Computed values

compound; system; theory; remark; axial ¹⁸⁹Os hyperfine coupling b (A∥ = a + 2b) [MHz]
AlN (aluminum nitride); Os(Al), charge -1, spin 1, about C3v symmetry, nucleus: Os with 4 N at 2.11 to 2.17 Å, part of the defect and with the most spin; DD-PBE0 on HSE06 geometries; "transition-metal guests' couplings missed their lab check; the orbital term is left out, and may be large; the isotropic part lacks core polarization"; -79.5